Formula; Symmetry; Case; Theory; Result; measured
LiTbMnN2; P3m1, no. 156; -; r²SCAN; formation energy -1.06 eV per atom; -
La2YGa2; P4/mbm, no. 127; -; r²SCAN; formation energy -0.58 eV per atom; -
KPt2B2; I4/mmm, no. 139; -; GGA-PBEsol; volume 17.4 Å³ per atom; -
LiSr2AgAs2; P-6m2, no. 187; -; r²SCAN+rVV10; volume 24.0 Å³ per atom; -
Pa7As; Fm-3m, no. 225; -; PET-OMat, Reuss's bound at 300 K, on a structure that the potential relaxed and DFT didn't; Reuss bulk modulus at 300 K by a learned potential 95.1 GPa; -
SrCuSb; P6_3/mmc, no. 194; temperature: 600, bands: hse06; Boltzmann transport at a constant relaxation time (r²SCAN's bands fitted to HSE06's, with spin-orbit coupling); Seebeck coefficient without doping at 600 K 94 μV/K; -
full-Heusler Li2CaSn; -; -; r²SCAN; "depth of absorption at 30.4 nm by TDDFT 27.1 nm; depth of absorption at 58.4 nm by TDDFT 290.5 nm; reflectance at 30.4 nm by TDDFT 0.39 %; reflectance at 58.4 nm by TDDFT 0.10 %"; -
CdTi(BO3)2; P-31c; -; HSE06; theoretical band gap 4.50 eV; -
BaZnSbF; P4/nmm, no. 129; -; r²SCAN+rVV10; "plasmonic quality −ε1/ε2 at 1550 nm 0.00; reflectance at 1550 nm 22 %; transmittance of daylight through a film 10 nm thick 53 %; contrast of the reflectance between polarisations at 1550 nm 0 points"; -
L12 ZrPt3; Pm-3m, no. 221; -; r²SCAN; "phonon-limited resistivity at 300 K along the best direction in r2SCAN 11.15 μΩ cm; ratio of the highest to the lowest resistivity by direction in r2SCAN 1; phonon-limited resistivity at 77 K by Ziman's formula in r2SCAN 1.88 μΩ cm; rise of the phonon-limited resistivity with temperature at 300 K in r2SCAN 0.36 % per K; Drude lifetime of the electrons at 300 K in r2SCAN 80.2 fs; plasma energy in r2SCAN 2.34 eV"; -
ZnTiMoO6; R3, no. 146; -; r²SCAN; formation energy -2.34 eV per atom; -
SrAuAl; P2_13, no. 198; -; linear response in r²SCAN; electron-phonon coupling λ in r2SCAN 0.19; -
AgSbSe2; Fd-3m; -; r²SCAN; "density 6.73 g/cm³; energy above competing phases 31 meV/atom; cohesive energy 2.83 eV/atom"; AgSbSe2 (halite, Fm-3m): density 6.6 g/cm³
TaAs2S2; R3m, no. 160; -; r²SCAN+D3; "density 6.20 g/cm³; states at Fermi level 0.546 per eV per atom"; -
C15 ZrMo2; Fd-3m, no. 227; -; r²SCAN; "density 8.58 g/cm³; energy above competing phases -106 meV/atom; cohesive energy 5.78 eV/atom; states at Fermi level 0.50 per eV per atom"; density 8605 kg/m³ (C15 Laves, polycrystal, X-ray density)
SrO2 (strontium dioxide); Immm, no. 71; -; r²SCAN+rVV10; "density 4.41 g/cm³; cohesive energy 4.68 eV/atom"; SrO2 (I4/mmm): density 4.78 g/cm³